r2SCAN (VASP, on a learned potential's structure, cutoff ev: 450, mesh ang: 45, semicore: True) run on Mo Σ7(123) grain boundary finished: boundary energy = 2.104 J/m²
DFT (r2SCAN) run on Σ3 (110) twist boundary in copper finished: boundary energy = 0.822 J/m², excess volume = 0.125 Å, specific resistance = 0.117 fΩ m²
DFT (r2SCAN) run on (21-30) ruthenium grain boundary in its second structural form finished: boundary energy = 1.92 J/m², excess volume = 0.256 Å, specific resistance = 1.057 fΩ m²